Simulation summary

Crystal & Space group & Functional & Result \\
\hline
Rb$_3$Li$_2$GaMo$_4$O$_{16}$ & I$\bar{4}$2d & DFT-r2SCAN & quadrupole coupling size (Ga) 6.17 MHz; highest NQR line (Ga) 3.09 MHz; field gradient Vzz (Mo) 2.24 ×10²¹ V/m²; field gradient's asymmetry (Mo) 0.75; quadrupole coupling size (Mo) 1.19 MHz; highest NQR line (Mo) 0.328 MHz \\
Co$_4$ZnGe$_2$ & R$\bar{3}$m & DFT-r2SCAN & quadrupole coupling size (Ge) 6.24 MHz; highest NQR line (Ge) 1.03 MHz \\
ZrPd & Pmma & DFT-r2SCAN & quadrupole coupling size (Pd) 48.1 MHz; highest NQR line (Pd) 13.4 MHz \\
ScHf$_2$Ir$_4$Zn & R$\bar{3}$m & DFT-r2SCAN & quadrupole coupling size (Hf) 128 MHz; highest NQR line (Hf) 27.4 MHz; field gradient Vzz (Zn) 0.16 ×10²¹ V/m²; field gradient's asymmetry (Zn) 0.00; quadrupole coupling size (Zn) 0.463 MHz; highest NQR line (Zn) 0.139 MHz \\
BaCaFe$_4$O$_7$ & Cc & r2SCAN+U & quadrupole coupling size (Ca) 1.61 MHz; highest NQR line (Ca) 0.337 MHz \\
Cs$_2$Li$_2$PbBr$_6$ & C2/m & r2SCAN+rVV10 & quadrupole coupling size (Li) 0.227 MHz; highest NQR line (Li) 0.113 MHz; field gradient Vzz (Pb) 6.58 ×10²¹ V/m²; field gradient's asymmetry (Pb) 0.95 \\
Sr$_2$Pt$_3$Zn & P6$_3$/mmc & DFT-r2SCAN & quadrupole coupling size (Zn) 21.6 MHz; highest NQR line (Zn) 6.48 MHz \\
CIPSe & P$\bar{3}$1c & r2SCAN+rVV10 & quadrupole coupling size (In) 25.4 MHz; highest NQR line (In) 4.23 MHz; field gradient Vzz (P) -0.71 ×10²¹ V/m²; field gradient's asymmetry (P) 0.00; field gradient Vzz (Se) 42.3 ×10²¹ V/m²; field gradient's asymmetry (Se) 0.40 \\
Tl$_3$Ca$_2$SbO$_6$ & C2/m & DFT-r2SCAN & quadrupole coupling size (Sb) 93.5 MHz; highest NQR line (Sb) 27.2 MHz \\
NaEuGa4 & P-6m2 & DFT-r2SCAN & quadrupole coupling size (Eu) 97.4 MHz; highest NQR line (Eu) 29.2 MHz \\
Na$_3$Sc$_2$AlO$_6$ & C2/m & DFT-r2SCAN & quadrupole coupling size (Al) 1.41 MHz; highest NQR line (Al) 0.399 MHz \\
BiCdSe2Cl & C2/m & r2SCAN+rVV10 & quadrupole coupling size (Cl) 14.3 MHz; highest NQR line (Cl) 7.35 MHz \\